crystal  space group  case  method  result
lead hafnate  Ima2  under +4.5% shear between [001] and [010]  r2SCAN  electron effective mass 0.41 m₀
SrCaSnPbTe4  P2/m  -  MVS  hole effective mass mh* harmonically averaged over directions 0.327 m₀
BaCrS2  P4/nmm  -  LDA  atomic volume 22 A^3/atom
Mo2CrRuN4  P-3m1  -  MACE-MPA-0 (machine-learned potential)  atomic volume 10 A^3/atom